Simulation summary

Q: What does DFT-r2SCAN give for tetragonal ordered Cs0.5Rb0.5Br (space group P4/mmm) (1 + 1 superlattice) (remark: doubtful)?
A: The directionally averaged hole effective mass (harmonic mean) is 1.298 m_e.

Task: estimate the PBE+D3(BJ) result for an ultrathin sheet of Cd2 Cl1 P1 (remark: doubtful).
Answer: WF 4.50 eV

Q: What does MACE-MPA-0 (machine-learned potential) give for PdPtGe2 (space group Pmc21)?
A: The elastic Debye temperature θ_D is 255.3 K.

Task: estimate the DFT-PBE result for tetragonal Ag2 Bi1 Li4 Sb1 (space group P4/nmm) (2 + 2 superlattice) (remark: doubtful: the cells may differ in a second way, such as a distortion that only some of them made, so their differences needn't come from the stated change).
Answer: density of states N(E) averaged over approximately E_F ± 0.4 eV 0.193 states/eV per atom